Computed values

Crystal	Functional	Remark	Bond cleavage energy at 0 K [eV]
the gas-phase dissociation GeH3(NMe2) → GeH3 + NMe2	CCSD(T)//ωB97X-D3(BJ)	not checked against measurements	3.09